DFT results

Compound & Symmetry & Case & Theory & Result \\
\hline
Cd$_2$SSe$_3$Zn$_2$ & No. 6 & neutral S$_{\mathrm{Se}}$ (site 3 of 3), 32-atom cell & r2SCAN & average displacement of first-nearest-neighbor atoms away from the defect site -0.089 angstrom; largest displacement of a host atom 0.092 angstrom \\
MgO$_3$Zn$_2$ & No. 44 & Mn$_{\mathrm{Zn}}$, 25% Mn & PBEsol & M$_{tot}$ per cell 5 μB; largest on-site spin moment 4.274 μB \\